Computed values

monoclinic NbSbO$_{5}$ [C2/c, no. 15] | DFT-r2SCAN | net magnetization 0.0 Bohr magnetons per atom
SrHgAs2O7 [P-1] | DFT-r2SCAN | modulus of rigidity 26 GPa | modulus of elasticity 71 GPa
monoclinic GaF$_{3}$ [C2/m, no. 12] | DFT-r2SCAN | formation energy per atom -2.8 eV atom⁻¹; vs lab value: GaF3 (R-3c): formation enthalpy = -278 kcal/mol (single crystal, 298 K)
orthorhombic ZrAg$_{2}$Rb$_{2}$Se$_{4}$ [C222, no. 21] | r2SCAN+rVV10 | formation energy per atom -1.1 eV atom⁻¹
rhombohedral MnAs$_{2}$Se$_{4}$ [R$\bar{3}$m, no. 166], (0001) face | r2SCAN+rVV10 | valence band maximum below the vacuum level 5.1 eV
Yb2O3 [Ia-3] | DFT-r2SCAN | mass density 9.29 g/cm³ | ΔE vs. competing phases -167 meV/atom | energy of cohesion 5.98 eV atom⁻¹; vs lab value: density = 9.25 g/cm³ (cubic, theoretical density)
CrZr7(P2O7)8 [P-1] | DFT-PBEsol | modulus of rigidity 42 GPa | modulus of elasticity 95 GPa
D03 WTa$_{3}$, oxygen interstitial | DFT-r2SCAN | binding energy of a single interstitial O atom 3.46 eV | relaxation volume Ω$_{rel}$ of an interstitial oxygen atom 7.1 Å3 | total magnetic moment of the cell with one extra O atom relative to the pristine cell 0.00 Bohr magnetons